DFT results

Within DFT-HSE06, Na_Al in B3 aluminum antimonide (remark: this charge state isn't settled) is found to have a nearest-neighbor Na-Sb distance (charge state +1) of 2.99 Å and an off-center displacement of Na (charge state +1) of 1.04 Å.